Simulation summary

formula, case, method, remark, "Hf 4f7/2 core-level binding energy (CLBE, from the surface's pre-adsorption vacuum level, aligned to one measured peak) [eV]"
OH-terminated amorphous HfO2 (6.7 OH nm⁻²), "surface Hf atom (bonded to 6 O, and to F of the adsorbate; 1.8 Å below the adsorbate-free surface's top heavy atom) beside intact adsorbed TiF4, coverage 0.84 per nm²", r²SCAN ΔSCF on r²SCAN+rVV10 geometries, "its lab check passed, but had no case like this; one small patch, and a learned potential made the glass; partly dissociated, with a bond stretched by over 18%; its calibration, in a metal, may not carry over; a bond of the surface opens; less sure for a transition metal in a compound", 21.22